| compound | system | functional | remark | result |
|---|---|---|---|---|
| 4H-SiC (P63mc) with Sn on 6.25% of the Si sites (3.0×10²¹ cm⁻³) | periodic array of neutral dopants, site beside 4 C (hexagonal), at the undoped r2SCAN lattice, site symmetry 3m, no spin-orbit coupling | r2SCAN | not checked against measurements; another form is close in energy, and other methods may prefer it | energy shift upon doping of the lowest component of the split valence band maximum -0.431 eV; spectral weight (SW) of the lowest of the levels split from the top of the valence band 20 %; doping-induced shift of the second-lowest VBM-derived level 0.141 eV; spectral weight carried by the second-lowest component of the split valence band maximum 74 % |
| 4H-SiC (P63mc) with B on 6.25% of the Si sites (3.0×10²¹ cm⁻³) | periodic array of neutral dopants, site beside 4 C (hexagonal), at the undoped r2SCAN lattice, site symmetry 3m, no spin-orbit coupling | r2SCAN | not checked against measurements; another form is close in energy, and other methods may prefer it | energy shift upon doping of the lowest component of the split valence band maximum -0.387 eV; spectral weight (SW) of the lowest of the levels split from the top of the valence band 11 %; doping-induced shift of the second-lowest VBM-derived level 0.316 eV; spectral weight carried by the second-lowest component of the split valence band maximum 86 % |
| Si3Ge (P-4m2) with N on 4.17% of the Si sites (1.5×10²¹ cm⁻³) | ordered alloy, periodic array of neutral dopants, site beside 4 Si, at the undoped r2SCAN lattice, site symmetry m, no spin-orbit coupling | LAK on r²SCAN geometries | not checked against measurements; another form is close in energy, and other methods may prefer it | doping-induced energy shift of the lowest VBM sublevel, majority spin -0.133 eV; share of the majority-spin VBM spectral weight carried by the lowest split level 53 %; change in energy with doping of the next-to-lowest level split from the top of the valence band, for majority spin 0.175 eV; spectral weight of the second-lowest VBM-derived level (majority spin) 29 % |
| 3C-SiC:Bi (F-43m, 0.926% of C sites, [Bi] = 4.5×10²⁰ cm⁻³) | periodic array of neutral dopants, at the undoped r2SCAN lattice, no spin-orbit coupling | LAK on r²SCAN geometries | not checked against measurements; the valence band edge is ill-defined | energy shift upon doping of the lowest component of the split valence band maximum -0.111 eV; spectral weight (SW) of the lowest of the levels split from the top of the valence band 68 %; doping-induced shift of the second-lowest VBM-derived level 0.345 eV; spectral weight carried by the second-lowest component of the split valence band maximum 28 % |
| InGaZnO4 (R3m) with Se on 6.25% of the O sites (3.1×10²¹ cm⁻³) | crystal with Ga and Zn in separate layers, periodic array of neutral dopants, site beside 1 Ga and 3 Zn, at the undoped r2SCAN lattice, site symmetry 3m, no spin-orbit coupling | r2SCAN | not checked against measurements; another form is close in energy, and other methods may prefer it; the valence band edge is ill-defined | energy shift upon doping of the lowest component of the split valence band maximum -1.233 eV; spectral weight (SW) of the lowest of the levels split from the top of the valence band 8 %; doping-induced shift of the second-lowest VBM-derived level -0.468 eV; spectral weight carried by the second-lowest component of the split valence band maximum 20 %; shift on doping of the third-lowest level into which the valence band edge splits 0.676 eV; spectral weight of the third-lowest level into which the valence band edge splits 46 % |
| GaN (space group P6_3mc) doped with 9.2×10²⁰ cm⁻³ of Te replacing 2.08% of the N atoms | periodic array of neutral dopants, at the undoped r2SCAN lattice, no spin-orbit coupling | TASK on r²SCAN geometries | not checked against measurements | energy shift upon doping of the lowest component of the split valence band maximum -0.366 eV; spectral weight (SW) of the lowest of the levels split from the top of the valence band 14 %; doping-induced shift of the second-lowest VBM-derived level 0.092 eV; spectral weight carried by the second-lowest component of the split valence band maximum 81 % |
| crystalline InGaZnO$_{4}$ (R3m) at a substitutional Hf doping level of 1.4×10²¹/cm³ (Zn-site fraction 11.1%) | crystal with Ga and Zn in separate layers, periodic array of neutral dopants, at the undoped r2SCAN lattice, no spin-orbit coupling | HSE06 on r²SCAN geometries | not checked against measurements | energy shift upon doping of the lowest component of the split valence band maximum -0.631 eV; spectral weight (SW) of the lowest of the levels split from the top of the valence band 7 %; doping-induced shift of the second-lowest VBM-derived level -0.194 eV; spectral weight carried by the second-lowest component of the split valence band maximum 56 % |
| In-substituted SiGe (F-43m, Si-site dopant fraction 6.25%, dopant concentration 1.5×10²¹ cm⁻³) | ordered alloy, periodic array of neutral dopants, at the undoped r2SCAN lattice, no spin-orbit coupling | HSE06 on r²SCAN geometries | not checked against measurements | energy shift upon doping of the lowest component of the split valence band maximum -0.980 eV; spectral weight (SW) of the lowest of the levels split from the top of the valence band 10 %; doping-induced shift of the second-lowest VBM-derived level 0.275 eV; spectral weight carried by the second-lowest component of the split valence band maximum 87 % |
| Zr-doped In$_{2}$O$_{3}$ (Ia-3, 6.25% of In sites substituted, 1.9×10²¹ cm⁻³) | periodic array of neutral dopants, site beside 6 O, at the undoped r2SCAN lattice, site symmetry 2, no spin-orbit coupling | r2SCAN | not checked against measurements; another form is close in energy, and other methods may prefer it | energy shift upon doping of the lowest component of the split valence band maximum -0.157 eV; spectral weight (SW) of the lowest of the levels split from the top of the valence band 36 %; doping-induced shift of the second-lowest VBM-derived level -0.067 eV; spectral weight carried by the second-lowest component of the split valence band maximum 53 % |
| 3C-SiC (F-43m) with Al on 0.926% of the C sites (4.5×10²⁰ cm⁻³) | periodic array of neutral dopants, at the undoped r2SCAN lattice, no spin-orbit coupling | LAK on r²SCAN geometries | not checked against measurements | doping-induced energy shift of the lowest VBM sublevel, majority spin -0.072 eV; share of the majority-spin VBM spectral weight carried by the lowest split level 88 %; change in energy with doping of the next-to-lowest level split from the top of the valence band, for majority spin 0.978 eV; spectral weight of the second-lowest VBM-derived level (majority spin) 9 % |
| 4H-SiC (P63mc) doped with boron to 1.0×10²¹ cm⁻³ (2.08% of the carbon sites) | periodic array of neutral dopants, site beside 4 Si (quasi-cubic), at the undoped r2SCAN lattice, site symmetry 3m, no spin-orbit coupling | TASK on r²SCAN geometries | not checked against measurements; another form is close in energy, and other methods may prefer it | change in energy with doping of the lowest level split from the top of the valence band, for minority spin -0.355 eV; minority-spin spectral weight carried by the lowest level arising from the splitting of the valence band maximum (VBM) 23 %; doping-induced valence-band-edge shift ΔE$_{v}$ for the second-lowest split component (minority spin) 0.249 eV; VBM spectral weight in the second lowest of its split levels (minority spin) 74 % |
| Si (Fd-3m) with In on 1.85% of the Si sites (9.2×10²⁰ cm⁻³) | periodic array of neutral dopants, at the undoped r2SCAN lattice, no spin-orbit coupling | HSE06 on r²SCAN geometries | not checked against measurements; its carriers are neither clearly free nor bound; the valence band edge is ill-defined | energy shift upon doping of the lowest component of the split valence band maximum -0.460 eV; spectral weight (SW) of the lowest of the levels split from the top of the valence band 29 %; doping-induced shift of the second-lowest VBM-derived level 0.360 eV; spectral weight carried by the second-lowest component of the split valence band maximum 69 % |
| Tl-doped In$_{2}$O$_{3}$ (Ia-3, 6.25% of In sites substituted, 1.9×10²¹ cm⁻³) | periodic array of neutral dopants, site beside 6 O, at the undoped r2SCAN lattice, site symmetry 2, no spin-orbit coupling | LAK on r²SCAN geometries | not checked against measurements; another form is close in energy, and other methods may prefer it | energy shift upon doping of the lowest component of the split valence band maximum -0.005 eV; spectral weight (SW) of the lowest of the levels split from the top of the valence band 75 %; doping-induced shift of the second-lowest VBM-derived level 0.090 eV; spectral weight carried by the second-lowest component of the split valence band maximum 21 % |
| 4H-SiC (P63mc) with Te on 2.08% of the C sites (1.0×10²¹ cm⁻³) | periodic array of neutral dopants, site beside 4 Si (hexagonal), at the undoped r2SCAN lattice, site symmetry m, no spin-orbit coupling | HSE06 on r²SCAN geometries | not checked against measurements; another form is close in energy, and other methods may prefer it | energy shift upon doping of the lowest component of the split valence band maximum -0.411 eV; spectral weight (SW) of the lowest of the levels split from the top of the valence band 13 %; doping-induced shift of the second-lowest VBM-derived level 0.055 eV; spectral weight carried by the second-lowest component of the split valence band maximum 45 %; shift on doping of the third-lowest level into which the valence band edge splits 0.207 eV; spectral weight of the third-lowest level into which the valence band edge splits 32 % |
| crystalline InGaZnO$_{4}$ (R3m) at a substitutional Se doping level of 1.4×10²¹/cm³ (O-site fraction 2.78%) | crystal with Ga and Zn in separate layers, periodic array of neutral dopants, site beside 1 Ga and 3 Zn, at the undoped r2SCAN lattice, site symmetry m, no spin-orbit coupling | TASK on r²SCAN geometries | not checked against measurements; another form is close in energy, and other methods may prefer it; the valence band edge is ill-defined | energy shift upon doping of the lowest component of the split valence band maximum -0.286 eV; spectral weight (SW) of the lowest of the levels split from the top of the valence band 47 %; doping-induced shift of the second-lowest VBM-derived level 0.481 eV; spectral weight carried by the second-lowest component of the split valence band maximum 37 % |
| 3C-SiC (F-43m) containing 1.5×10²¹ cm⁻³ of substitutional Ge_C (3.12% of the C sublattice) | periodic array of neutral dopants, at the undoped r2SCAN lattice, no spin-orbit coupling | HSE06 on r²SCAN geometries | not checked against measurements; the valence band edge is ill-defined | energy shift upon doping of the lowest component of the split valence band maximum -0.421 eV; spectral weight (SW) of the lowest of the levels split from the top of the valence band 49 %; doping-induced shift of the second-lowest VBM-derived level 0.530 eV; spectral weight carried by the second-lowest component of the split valence band maximum 48 % |
| β-Ga$_{2}$O$_{3}$ (C2/m) with substitutional I_O at a concentration of 1.6×10²¹ cm⁻³ (2.78% of O sites) | periodic array of neutral dopants, site beside 3 Ga (1 of them tetrahedral), at the undoped r2SCAN lattice, no spin-orbit coupling | HSE06 on r²SCAN geometries | not checked against measurements; forms that distort the whole host were lower | energy shift upon doping of the lowest component of the split valence band maximum -0.146 eV; spectral weight (SW) of the lowest of the levels split from the top of the valence band 53 %; doping-induced shift of the second-lowest VBM-derived level -0.050 eV; spectral weight carried by the second-lowest component of the split valence band maximum 18 %; shift on doping of the third-lowest level into which the valence band edge splits 1.068 eV; spectral weight of the third-lowest level into which the valence band edge splits 13 % |
| 3C-SiC (F-43m) containing 3.0×10²¹ cm⁻³ of substitutional Sb_C (6.25% of the C sublattice) | periodic array of neutral dopants, at the undoped r2SCAN lattice, no spin-orbit coupling | r2SCAN | not checked against measurements | energy shift upon doping of the lowest component of the split valence band maximum -0.770 eV; spectral weight (SW) of the lowest of the levels split from the top of the valence band 40 %; doping-induced shift of the second-lowest VBM-derived level 0.620 eV; spectral weight carried by the second-lowest component of the split valence band maximum 55 % |
| InAs (F-43m) at a substitutional Ge doping level of 2.8×10²⁰ cm⁻³ (As-site dopant fraction x = 1.56%) | periodic array of neutral dopants, at the undoped r2SCAN+rVV10 lattice, no spin-orbit coupling | r2SCAN | not checked against measurements | energy shift upon doping of the lowest component of the split valence band maximum -0.333 eV; spectral weight (SW) of the lowest of the levels split from the top of the valence band 9 %; doping-induced shift of the second-lowest VBM-derived level 0.074 eV; spectral weight carried by the second-lowest component of the split valence band maximum 91 % |
| 3C-SiC (F-43m) containing 3.0×10²¹ cm⁻³ of substitutional In_C (6.25% of the C sublattice) | periodic array of neutral dopants, at the undoped r2SCAN lattice, no spin-orbit coupling | LAK on r²SCAN geometries | not checked against measurements; the valence band edge is ill-defined | energy shift upon doping of the lowest component of the split valence band maximum -0.555 eV; spectral weight (SW) of the lowest of the levels split from the top of the valence band 68 %; doping-induced shift of the second-lowest VBM-derived level 2.016 eV; spectral weight carried by the second-lowest component of the split valence band maximum 23 % |
| 4H-SiC:Al (P63mc, 1.56% of C sites, [Al] = 7.6×10²⁰ cm⁻³) | periodic array of neutral dopants, site beside 4 Si (hexagonal), at the undoped r2SCAN lattice, site symmetry 3m, no spin-orbit coupling | LAK on r²SCAN geometries | not checked against measurements; another form is close in energy, and other methods may prefer it | doping-induced energy shift of the lowest VBM sublevel, majority spin -0.127 eV; share of the majority-spin VBM spectral weight carried by the lowest split level 82 %; change in energy with doping of the next-to-lowest level split from the top of the valence band, for majority spin 1.110 eV; spectral weight of the second-lowest VBM-derived level (majority spin) 14 % |
| crystalline InGaZnO$_{4}$ (R3m) at a substitutional Ge doping level of 1.4×10²¹/cm³ (Zn-site fraction 11.1%) | crystal with Ga and Zn in separate layers, periodic array of neutral dopants, at the undoped r2SCAN lattice, no spin-orbit coupling | HSE06 on r²SCAN geometries | not checked against measurements | energy shift upon doping of the lowest component of the split valence band maximum -0.602 eV; spectral weight (SW) of the lowest of the levels split from the top of the valence band 9 %; doping-induced shift of the second-lowest VBM-derived level -0.156 eV; spectral weight carried by the second-lowest component of the split valence band maximum 64 % |
| 4H-SiC:Al (P63mc, 1.56% of Si sites, [Al] = 7.6×10²⁰ cm⁻³) | periodic array of neutral dopants, site beside 4 C (hexagonal), at the undoped r2SCAN lattice, site symmetry 3m, no spin-orbit coupling | HSE06 on r²SCAN geometries | not checked against measurements; another form is close in energy, and other methods may prefer it | energy shift upon doping of the lowest component of the split valence band maximum -0.359 eV; spectral weight (SW) of the lowest of the levels split from the top of the valence band 8 %; doping-induced shift of the second-lowest VBM-derived level 0.110 eV; spectral weight carried by the second-lowest component of the split valence band maximum 91 % |
| 4H-SiC (P63mc) doped with indium to 1.3×10²¹ cm⁻³ (2.78% of the carbon sites) | periodic array of neutral dopants, site beside 4 Si (hexagonal), at the undoped r2SCAN lattice, site symmetry 3m, no spin-orbit coupling | TASK on r²SCAN geometries | not checked against measurements; another form is close in energy, and other methods may prefer it | doping-induced energy shift of the lowest VBM sublevel, majority spin -0.188 eV; share of the majority-spin VBM spectral weight carried by the lowest split level 80 %; change in energy with doping of the next-to-lowest level split from the top of the valence band, for majority spin 2.033 eV; spectral weight of the second-lowest VBM-derived level (majority spin) 11 % |
| 4H-SiC (P63mc) with Sb on 2.08% of the C sites (1.0×10²¹ cm⁻³) | periodic array of neutral dopants, site beside 4 Si (hexagonal), at the undoped r2SCAN lattice, site symmetry 3m, no spin-orbit coupling | TASK on r²SCAN geometries | not checked against measurements; another form is close in energy, and other methods may prefer it | energy shift upon doping of the lowest component of the split valence band maximum -0.360 eV; spectral weight (SW) of the lowest of the levels split from the top of the valence band 34 %; doping-induced shift of the second-lowest VBM-derived level 0.290 eV; spectral weight carried by the second-lowest component of the split valence band maximum 60 % |
| SiGe (F-43m) with Tl on 1.56% of the Ge sites (3.7×10²⁰ cm⁻³) | ordered alloy, periodic array of neutral dopants, at the undoped r2SCAN lattice, no spin-orbit coupling | LAK on r²SCAN geometries | not checked against measurements | energy shift upon doping of the lowest component of the split valence band maximum -0.408 eV; spectral weight (SW) of the lowest of the levels split from the top of the valence band 18 %; doping-induced shift of the second-lowest VBM-derived level 0.150 eV; spectral weight carried by the second-lowest component of the split valence band maximum 81 % |
| 4H-SiC (P63mc) with Sb on 1.56% of the C sites (7.6×10²⁰ cm⁻³) | periodic array of neutral dopants, site beside 4 Si (hexagonal), at the undoped r2SCAN lattice, site symmetry 3m, no spin-orbit coupling | LAK on r²SCAN geometries | not checked against measurements; another form is close in energy, and other methods may prefer it; the valence band edge is ill-defined | energy shift upon doping of the lowest component of the split valence band maximum -0.200 eV; spectral weight (SW) of the lowest of the levels split from the top of the valence band 56 %; doping-induced shift of the second-lowest VBM-derived level 0.372 eV; spectral weight carried by the second-lowest component of the split valence band maximum 40 % |
| GaN (space group P6_3mc) doped with 6.1×10²⁰ cm⁻³ of Si replacing 1.39% of the N atoms | periodic array of neutral dopants, at the undoped r2SCAN lattice, no spin-orbit coupling | r2SCAN | not checked against measurements; the valence band edge is ill-defined | doping-induced energy shift of the lowest VBM sublevel, majority spin -0.069 eV; share of the majority-spin VBM spectral weight carried by the lowest split level 74 %; change in energy with doping of the next-to-lowest level split from the top of the valence band, for majority spin 0.653 eV; spectral weight of the second-lowest VBM-derived level (majority spin) 17 % |
| Sb-doped In$_{2}$O$_{3}$ (Ia-3, 9.5×10²⁰ cm⁻³, 3.12% of In sites substituted) | periodic array of neutral dopants, site beside 6 O, at the undoped r2SCAN lattice, site symmetry -3, no spin-orbit coupling | TASK on r²SCAN geometries | not checked against measurements; another form is close in energy, and other methods may prefer it; its carriers just fill a band of the ordered array, and might be free in a random alloy | energy shift upon doping of the lowest component of the split valence band maximum -0.345 eV; spectral weight (SW) of the lowest of the levels split from the top of the valence band 8 %; doping-induced shift of the second-lowest VBM-derived level -0.038 eV; spectral weight carried by the second-lowest component of the split valence band maximum 87 % |
| 4H-SiC (P63mc) with Ga on 0.781% of the Si sites (3.8×10²⁰ cm⁻³) | periodic array of neutral dopants, site beside 4 C (hexagonal), at the undoped r2SCAN lattice, site symmetry 3m, no spin-orbit coupling | TASK on r²SCAN geometries | not checked against measurements; another form is close in energy, and other methods may prefer it | energy shift upon doping of the lowest component of the split valence band maximum -0.143 eV; spectral weight (SW) of the lowest of the levels split from the top of the valence band 23 %; doping-induced shift of the second-lowest VBM-derived level 0.086 eV; spectral weight carried by the second-lowest component of the split valence band maximum 74 % |
| 3C-SiC:N (F-43m, 0.926% of Si sites, [N] = 4.5×10²⁰ cm⁻³) | periodic array of neutral dopants, at the undoped r2SCAN lattice, site symmetry 3m, no spin-orbit coupling | r2SCAN | not checked against measurements | change in energy with doping of the lowest level split from the top of the valence band, for minority spin -0.129 eV; minority-spin spectral weight carried by the lowest level arising from the splitting of the valence band maximum (VBM) 20 %; doping-induced valence-band-edge shift ΔE$_{v}$ for the second-lowest split component (minority spin) -0.002 eV; VBM spectral weight in the second lowest of its split levels (minority spin) 66 %; shift on doping of the third-lowest level into which the valence band edge splits (minority spin) 0.455 eV; spectral weight of the third-lowest level into which the valence band edge splits (minority spin) 12 % |
| sulfur-doped SnO$_{2}$ (space group P42/mnm) with 3.12% of the oxygen substituted (1.7×10²¹ dopant atoms/cm³) | periodic array of neutral dopants, at the undoped r2SCAN lattice, site symmetry m, no spin-orbit coupling | HSE06 on r²SCAN geometries | not checked against measurements; another form is close in energy, and other methods may prefer it | energy shift upon doping of the lowest component of the split valence band maximum -0.149 eV; spectral weight (SW) of the lowest of the levels split from the top of the valence band 76 %; doping-induced shift of the second-lowest VBM-derived level 0.630 eV; spectral weight carried by the second-lowest component of the split valence band maximum 14 % |